DFT results

ordered W0.5Mo0.5Te2, freestanding sheet, both in-plane lattice constants changed by +1.6% by hybrid DFT (HSE06) => IP 5.18 eV
TiNiSi2 in P4/mmm, tetragonal by rSCAN => density of states within about 0.2 eV of the Fermi energy 0.449 states/eV per atom, Fermi velocity averaged over the Fermi surface 4.420 10⁵ m/s
NbSi7C8 in P3m1, trigonal by PET-OMAD-S (machine-learned potential) (remark: without LO-TO splitting) => top zone-centre optical mode 888 cm-1
Ti6Fe16Sn7 in Fm-3m, cubic by DFT-PBE => length of lattice vector a 12.31 Å
ordered Si0.5Ge0.5 in P6_3/mmc, hexagonal by DFT-PBEsol => mass density 4.714 g/cc, average nearest-neighbor distance 2.610 Å, length of lattice vector a 3.770 Å, unit-cell edge length c 5.764 Å, shortest Si nearest-neighbor distance 2.610 Å
Ta2WGe6 in C222 by RPBE => density of states within about 0.2 eV of the Fermi energy 0.319 states/eV per atom
ordered WS1.5Se0.5 in P3m1, trigonal, -0.5% isotropic strain within the (0001) plane by DFT-PBEsol => computed smallest direct gap 1.506 eV
CdCrSeTe in R3m, rhombohedral by DFT-PBE (remark: doubtful: it includes the strain energy of another functional's geometry) => ΔEf -0.21 eV atom⁻¹